Calculated properties

Within r²SCAN, an In atom (bonded to 5 O; 3.25 Å from the defect) at an O vacancy holding one H (charge +1; as H on metal; the missing O was bonded to 2 In and 2 Zn; nearest metals Zn at 1.9 Å, In at 2.0 Å, In at 2.2 Å, Zn at 2.4 Å and Zn at 3.0 Å) in amorphous In-Ga-Zn-O (In:Ga:Zn = 5:1:6) (remark: such values missed their lab check, which had only other elements; a learned potential made the glass) is found to have a quadrupole coupling C_Q of ¹¹⁵In of -149 MHz and a field-gradient asymmetry η of 0.47.
An In atom (bonded to 6 O; 3.76 Å from the defect) at an O vacancy holding one H (charge +1; as H on metal; the missing O was bonded to 1 In and 3 Zn; nearest metals Zn at 1.8 Å, In at 2.1 Å, Zn at 2.3 Å, Zn at 2.5 Å and Zn at 3.6 Å) in amorphous In-Ga-Zn-O (In:Ga:Zn = 1:1:2) was studied in r²SCAN (remark: such values missed their lab check, which had only other elements; a learned potential made the glass), where its quadrupole coupling C_Q of ¹¹⁵In equals -294 MHz and its field-gradient asymmetry η equals 0.86.
Within r²SCAN, an In atom (with a share of the trapped electrons; neighbours O at 2.15 and 2.28 Å; nearest metal In at 3.42 Å; 3.87 Å from the defect) at an O vacancy holding one H (charge -1; as H on metal; the missing O was bonded to 1 Ga and 2 Zn; nearest metals Ga at 1.8 Å, Zn at 2.3 Å, Zn at 2.7 Å, In at 3.1 Å and Ga at 3.8 Å) in a-InGaZnO4 at a low density of 4.75 g/cm³ (remark: such values missed their lab check, which had only other elements; a learned potential made the glass; metals trap two of the electrons, and in HSE06 such forms are almost never as stable as charge +1; the sign means little, as η is near 1) is found to have a quadrupole coupling C_Q of ¹¹⁵In of 392 MHz and a field-gradient asymmetry η of 0.90.
Within HSE06 on r²SCAN geometries, an In atom (bonded to 5 O; to 6 O without the defect; 2.55 Å from the defect) at interstitial H (charge -1; as a hydroxyl; nearest metals In at 2.6 Å, In at 2.6 Å, In at 2.8 Å, In at 2.9 Å and In at 3.0 Å) in amorphous In-Ga-Zn-O (In:Ga:Zn = 10:1:1) (remark: such values missed their lab check, which had only other elements; a learned potential made the glass; it may ionize in a larger cell; metals trap two of the electrons, and in HSE06 such forms are almost never as stable as charge +1; includes a lasting rearrangement of the glass) is found to have a quadrupole coupling C_Q of ¹¹⁵In of -146 MHz.